NaCd2AlS4 (I-42m, no. 121)
functional: AK13
mean electronic dielectric constant ε_∞: 3.922
n_avg (long-wavelength limit, mean over directions): 1.980
optical anisotropy Δn (n_e − n_o): -0.040